Calculated properties

Formula, Case, Theory, Remark, Electron affinity [eV]
GeSe, "sheet, +0.75% uniaxial strain along a shortest lattice vector", r2SCAN, -, 3.33
SnPtS2Se2, "sheet, +2% uniaxial strain in its plane, at right angles to a shortest lattice vector, other dimensions held", rev-vdW-DF2, doubtful, 4.64
SnS2, "2D sheet, biaxial in-plane strain ε = +1.5%", PBE0@PBE, -, 4.56
Sb2S3, "sheet, -0.8% uniaxial strain along a shortest lattice vector", BLYP, -, 4.88
GeBiSbS4, 2D sheet, MS2, doubtful, 5.99
In2TeSe, sheet, PBE, doubtful, 4.27
Ga2ScLi3S6, 2D sheet, HSE06, -, 4.07
GeSb2Se2Te2, "2D sheet, biaxial in-plane strain ε = +1.2%", rev-vdW-DF2, doubtful, 5.68
SnTiS4, 2D sheet, PBE, -, 6.31
BiSbSe2Te, "sheet, +1% biaxial strain in its plane", SCAN, -, 5.01
Ge4SeS7, sheet, r2SCAN, doubtful, 5.60
ordered Sn0.5Ge0.5Se, "2D sheet, biaxial in-plane strain ε = +4%", revTPSS, doubtful, 3.75
PtS2, sheet, PBEsol, -, 4.55
ordered In0.5Ga0.5O, 2D sheet, PBE, doubtful, 6.56
GeBi2Te4, "2D sheet, uniaxial strain εyy = -1%, y in-plane and ⊥ shortest lattice vector", PBE, doubtful, 4.26
As, "2D sheet, in-plane uniaxial ε = +3%, ⊥ shortest lattice translation, other dimensions kept constant", revTPSS, -, 3.73
WTeSe, "2D sheet, biaxial in-plane strain ε = +2.25%", PBEsol, -, 3.77
InSe, "2D sheet, biaxial in-plane strain ε = +3%", PBE0@PBE, -, 4.46
ordered Mo0.5W0.5S2, 2D sheet, PBE, -, 4.14
ordered Mo0.25W0.75S2, 2D sheet, PBE, -, 3.75
InBiSe2Te, "2D sheet, biaxial in-plane strain ε = -0.5%", PBE0@PBE, doubtful, 4.27
In4TeSeS2, "sheet, +1% uniaxial strain in its plane, at right angles to a shortest lattice vector", PBE, doubtful, 4.62
WMoO6, "sheet, -1.6% biaxial strain in its plane", PBEsol, doubtful, 8.68
As2Te3, 2D sheet, r2SCAN+D3(BJ), -, 4.07